DFT results

At the GW (G0W0 from PBE) level, Na$_2$TaNbO$_6$ (sodium tantalum niobium oxide) (space group Fm$\bar{3}$m, no. 225) shows a calculated direct gap E$_g$,dir of 2.858 eV.
At the HSE level, YScGa$_4$N$_6$ (yttrium scandium gallium nitride) (space group Cm, no. 8) shows a calculated direct gap E$_g$,dir of 3.793 eV.